When CdCoC₂O₆ (R-3) is calculated with LC-ωPBE (remark: doubtful), the calculated widest gap near the Fermi level is 10.02 eV.